Computed values

DD-PBE0 run on Cl on O's site in amorphous In-Ga oxide (In:Ga = 1:1), at an O site originally bonded to Ga at 1.84 Å, Ga at 1.84 Å, In at 2.18 Å, Fermi level at the conduction band minimum, against ½Cl2 and ½O2 (remark: a learned potential made the glass; not checked against measurements; one site in one model) finished: charged-state formation energy (q = +1) = 2.58 eV
PBEsol ΔSCF on r2SCAN+rVV10 geometries run on Ir(111) with one fcc-bound O atom per four top-layer Ir atoms (2×2 periodicity), F atom (bonded to W; one of 4 alike) of intact adsorbed WF6, coverage 0.98 per nm² (remark: its lab check passed, but had no case like this; partly dissociated, with a bond stretched by over 18%; a bond of the surface opens) finished: F 1s core-level binding energy (CLBE, Fermi-level reference, aligned to one measured peak) = 683.49 eV
r2SCAN+rVV10 run on wurtzite GaN with 33.3% Gd on the cation sublattice, (0001) film at -2% biaxial strain, one quasi-random Ga32Gd16N48 cell finished: cell volume normalized per cation site = 26.34 Å^3, c/a = 1.638, ⟨u⟩ = 0.3780, (σxx + σyy)/2 with z along the plane normal, tensile positive = -4.5 GPa
transition-state theory on rev-vdW-DF2//r2SCAN+rVV10 (no better than guessing on published processes) run on pair of bare Ru(0001) and, as its reference, amorphous HfO2 with 6.7 OH/nm², initial uptake of tetrakis(dimethylamido)hafnium after the inhibitor C6H6 (100 Pa; a layer with a one-molecule gap in each cell wherever it stays), precursor at 10 Pa (remark: this method missed its lab check on sticking probabilities; first steps on ideal surfaces, not a film's selectivity; one patch of a glass that a learned potential made; the limits are for a further step that takes 1 s or no time; this approach missed its lab check on selectivity; uptake on Ru(0001) is rough) finished: lower limit of log10 r_uptake(Ru(0001)) − log10 r_uptake(HfO2) at 150 °C = -8.0, upper limit of log10(R_Ru(0001)/R_HfO2) for uptake at 150 °C = -6.9